First-principles data

Within DFT-PBEsol, the (0001) surface of Fe4CoAl2 (R-3m) (11.5 Å film) is found to have a mean nearest-neighbour distance of 2.371 angstrom, an extent of the slab's atomic coordinates along the surface normal of 10.42 angstrom and a shortest interatomic contact of 2.319 angstrom.

Within DFT-PBEsol, a (100)-oriented surface of BaVNiAs₂ (I4̄m2, no. 119) (4.0 Å film) is found to have a mean nearest-neighbour distance of 2.504 angstrom, an extent of the slab's atomic coordinates along the surface normal of 4.712 angstrom and a shortest interatomic contact of 2.318 angstrom.

Within DFT-r2SCAN, a (101̄0)-oriented surface of La₃CoGa₃Ge₂ (P6̄2m, no. 189) (18.6 Å film) is found to have a mean nearest-neighbour distance of 2.664 angstrom, an extent of the slab's atomic coordinates along the surface normal of 17.35 angstrom and a shortest interatomic contact of 2.455 angstrom.

A (010)-oriented surface of Ca₃Zn (Pnma, no. 62) (14.9 Å film) was studied in DFT-r2SCAN, where its mean nearest-neighbour distance equals 3.066 angstrom, its extent of the slab's atomic coordinates along the surface normal equals 13.63 angstrom and its shortest interatomic contact equals 3.030 angstrom.

The (11-20) surface of UCuGa (P63/mmc) (6.9 Å film) was studied in DFT-PBEsol, where its mean nearest-neighbour distance equals 2.662 angstrom, its extent of the slab's atomic coordinates along the surface normal equals 4.731 angstrom and its shortest interatomic contact equals 2.592 angstrom.

Within DFT-HSE06, the (100) surface of Fr2NbSeBr5 (I4mm) (7.6 Å film) is found to have a mean nearest-neighbour distance of 2.796 angstrom, an extent of the slab's atomic coordinates along the surface normal of 7.316 angstrom and a shortest interatomic contact of 2.301 angstrom.

A (010)-oriented surface of Fr₂Na₃Br₅ (C2/m, no. 12) (4.7 Å film) was studied in DFT-HSE06, where its mean nearest-neighbour distance equals 2.980 angstrom, its extent of the slab's atomic coordinates along the surface normal equals 3.831 angstrom and its shortest interatomic contact equals 2.791 angstrom.

A (100)-oriented surface of MnAuZn₂ (I4̄m2, no. 119) (4.0 Å film) was studied in DFT-r2SCAN, where its mean nearest-neighbour distance equals 2.669 angstrom, its extent of the slab's atomic coordinates along the surface normal equals 2.299 angstrom and its shortest interatomic contact equals 2.637 angstrom.

A (001)-oriented surface of Sc₃SiSe₂ (Immm, no. 71) (11.5 Å film) was studied in DFT-r2SCAN, where its mean nearest-neighbour distance equals 2.666 angstrom, its extent of the slab's atomic coordinates along the surface normal equals 9.944 angstrom and its shortest interatomic contact equals 2.561 angstrom.

A (110)-oriented surface of Ta₄Ru₃Al (P4/mmm, no. 123) (4.2 Å film) was studied in DFT-r2SCAN, where its mean nearest-neighbour distance equals 2.565 angstrom, its extent of the slab's atomic coordinates along the surface normal equals 2.351 angstrom and its shortest interatomic contact equals 2.493 angstrom.

Within DFT-PBEsol, a (010)-oriented surface of Bi₃InS₆ (P2₁/m, no. 11) (4.0 Å film) is found to have a mean nearest-neighbour distance of 2.497 angstrom, an extent of the slab's atomic coordinates along the surface normal of 2.950 angstrom and a shortest interatomic contact of 2.407 angstrom.

Within DFT-r2SCAN, a (112̄0)-oriented surface of CaCoNi₂Ga₄ (R3̄m, no. 166) (6.0 Å film) is found to have a mean nearest-neighbour distance of 2.467 angstrom, an extent of the slab's atomic coordinates along the surface normal of 4.248 angstrom and a shortest interatomic contact of 2.340 angstrom.